Computed values

[DFT (LDA)] Pb4Cd3SnSe8 (#6), neutral Li in an interstitial position, supercell of 32 atoms: calculated gap between filled and empty levels = 0.000 eV
[r2SCAN+rVV10] LaCu6In6 (#12): density of states within about 0.4 eV of the Fermi level = 0.251 states/eV per atom